PBEsol+DMFT gives VIn$_{3}$Ga [R$\bar{3}$m, No. 166] a largest lasting moment of a d shell in the paramagnet of 0.866 μB, a largest instantaneous moment of a d shell of 2.049 μB and a mass enhancement of the quasiparticles of 1.639.

DFT (r2SCAN) predicts that KBaSb [P31m] has a lattice constant a of 9.026 Å and a lattice constant c of 5.228 Å.

HSE03 gives LaAuS$_{2}$(010) [C2/m, No. 12] (4.6 Å film) a calculated band gap of 3.1 eV.

hybrid DFT (HSE06) gives a neutral Ge-on-Au antisite (Ge$_\text{Au}$) (site 3 of 3) in Ba$_{2}$Au$_{4}$AlGe$_{3}$ [P$\bar{4}$m2, No. 115] (30-atom cell, from the pure elements) (remark: doubtful: it includes the strain energy of another functional's geometry) a defect formation energy of 0.3 eV.

BEEF-vdW predicts that the (110) surface of Rh8Cu [I4/mmm] (16.9 Å film) has a work function of 5.3 eV.

WC predicts that La$_{2}$ScTiO$_{6}$(010) [P2$_{1}$/c, No. 14] (11.3 Å film) has an ionization potential of 2.5 eV.

DFT (r2SCAN) gives Sr3Mg4Au4 [Immm] a lattice constant a of 4.330 Å, a lattice constant b of 8.292 Å and a lattice constant c of 15.34 Å.

hybrid DFT (HSE06) gives the neutral O interstitial (O$_\text{i}$) in Hf$_{6}$NbC$_{7}$ [R$\bar{3}$m, No. 166] (42-atom cell, from the pure elements) (remark: doubtful: it includes the strain energy of another functional's geometry) a defect formation energy of 1.2 eV.

SOGGA11 predicts that a neutral Si vacancy (V$_\text{Si}$) (site 4 of 9) in Sn$_{7}$Si$_{9}$ [Cm, No. 8] (48-atom cell) (remark: doubtful: a label or description may not fit the structure that was computed) has a net spin moment of the cell of 0.002 μB and a largest spin moment on one atom of 0.000 μB.

r2SCAN+SOC gives the (001) surface of SrLaCo [Cmcm] (7.9 Å film) a density of states within about 0.2 eV of the Fermi level of 1.130 states/eV per atom.

hybrid DFT (HSE06) predicts that Cs$_{2}$AgAuCl$_{2}$F$_{4}$ [Fmmm, No. 69] has a hole mass (harmonic mean over directions) of 0.537 m_e.

DFT (r2SCAN) predicts that YLuCu$_{4}$O$_{8}$ [I$\bar{4}$, No. 82] has a net moment of 0.1 μB per atom.

hybrid DFT (HSE06) gives a Pd dopant on a Ti site (Pd$_\text{Ti}$) in LN-type zinc metatitanate (1 in 8) a lattice constant a of 5.090 Å, a lattice constant c of 13.68 Å, a mean distance from the doped site to its 3 nearest neighbours of 1.979 Å and a change in volume per atom of -0.029 %.

DFT-PBEsol predicts that Mg$_{2}$PbF$_{6}$ [P$\bar{3}$1m, No. 162] has a bulk modulus of 73 GPa.

hybrid DFT (HSE06) predicts that Bi substituting for Te (site 7 of 8) in Hg10SSeTe8 [P1] (1 in 16) (remark: doubtful: it includes the strain energy of another functional's geometry) has a substitution energy of 1.4 eV.

hybrid DFT (HSE06) gives Sc$_{3}$Mn$_{2}$PdGe$_{3}$ [Amm2, No. 38] (remark: not the ground state) a net moment of 0.9 μB per atom.